Computed values

## orthorhombic BaIn2Te2S2(011) slab in Cccm, #66, terminated by Te over S, from the bulk band edges
DFT-HSE06 results
ionization potential: 6.23 eV

## beta-hafnium molybdate(110) slab, terminated by O over a half-occupied layer of Mo, O, O, 2 O and MoO, from the bulk band edges
DFT-r2SCAN results
ionization potential: 9.91 eV

## rhombohedral Ba3Cr2S6 (barium chromium sulfide) in R-3c, #167, (11-20) facet, terminated by 2 Ba over 2 S, from the bulk band edges
DFT-HSE06 results
ionization potential: 3.88 eV

## monoclinic BaAgAsS3(110) slab in C2/m, #12, terminated by BaAgS over S, from the bulk band edges
r2SCAN+rVV10 results
ionization potential: 5.08 eV

## monoclinic Sr3Ga2P4 (strontium gallium phosphide) in C2/c, #15, (101) facet, terminated by Ga over P, from the bulk band edges
DFT-HSE06 results
ionization potential: 3.87 eV

## orthorhombic Ba2Ge (barium germanide) in Pnma, #62, (100) facet, terminated by Ba over Ba, from the bulk band edges
DFT-HSE06 results
ionization potential: 1.88 eV

## hexagonal YNb3S6 (yttrium niobium sulfide) in P6_3/mcm, #193, (10-11) facet, terminated by S over S, Nb and S, from the bulk band edges
DFT-r2SCAN results
ionization potential: 4.66 eV

## AgPdZr2F11 in C2/m, (11-1) surface, ending in F over F, from the bulk band edges
DFT-HSE06 results
ionization potential: 8.64 eV

## tetragonal AuInSe2 (gold indium selenide) in I-42m, #121, (105) facet, terminated by Se over Au and In, from the bulk band edges
r2SCAN+rVV10 results
ionization potential: 5.95 eV

## Cs3YF6 in I4/mmm, (110) surface, ending in half a plane of Cs over 2 F, from the bulk band edges
DFT-r2SCAN results
ionization potential: 6.22 eV

## Ba6As2PN in P21/c, (011) surface, ending in half a plane of Ba over BaAs, from the bulk band edges
DFT-HSE06 results
ionization potential: 2.42 eV

## Ruddlesden-Popper barium orthostannate(110) slab in I4/mmm, #139, terminated by a half-occupied layer of O over Ba2SnO2, from the bulk band edges
DFT-r2SCAN results
ionization potential: 5.86 eV

## cubic BaCl2 in Fm-3m, (111) surface, ending in Cl over Ba, from the bulk band edges
DFT-HSE06 results
ionization potential: 8.13 eV

## zeolite Li-A(BW) (LiAlSiO4·H2O), (100) facet, terminated by O over H2O, from the bulk band edges
DFT-r2SCAN results
ionization potential: 7.38 eV

## cubic NaCaIrH6 (sodium calcium iridium hydride) in F-43m, #216, (110) facet, terminated by 2 H over NaCaIrH2, from the bulk band edges
DFT-HSE06 results
ionization potential: 7.05 eV

## orthorhombic Ba3CoRu2O9 (barium cobalt ruthenium oxide) in Cmcm, #63, (001) facet, terminated by a half-occupied layer of Co over BaO3, from the bulk band edges
r2SCAN+U results
ionization potential: 4.55 eV

## cubic Ba2ZrTiO6 (barium zirconium titanium oxide) in Fm-3m, #225, (110) facet, terminated by 2 O over Ba2ZrTiO2, from the bulk band edges
DFT-r2SCAN results
ionization potential: 6.46 eV

## tetragonal CdZn4Se5 (cadmium zinc selenide) in I-4m2, #119, (1110) facet, terminated by CdZn4Se5 over CdZn4Se5, from the bulk band edges
DFT-HSE06 results
ionization potential: 6.19 eV

## scheelite lanthanum niobate(101) slab, terminated by LaO over O, from the bulk band edges
DFT-r2SCAN results
ionization potential: 5.60 eV

## FeMo2S4 in C2/c, (10-1) surface, ending in 2 S over S, from the bulk band edges
DFT-HSE06 results
ionization potential: 5.11 eV

## hexagonal TiS2 (titanium disulfide) in P6_3/mmc, #194, (0001) facet, terminated by S over Ti, from the bulk band edges
DFT-HSE06 results
ionization potential: 6.28 eV

## Ag2AlBO4 in I-4, (100) surface, ending in O over O, from the bulk band edges
DFT-r2SCAN results
ionization potential: 5.84 eV

## MnSn(BO3)2 in R-3, (0001) surface, ending in half a plane of Mn over BO3, from the bulk band edges
r2SCAN+U results
ionization potential: 4.96 eV

## tetragonal Sr2CuGe2O7(110) slab in P-42_1m, #113, terminated by Sr over 2 O, from the bulk band edges
DFT-HSE06 results
ionization potential: 6.11 eV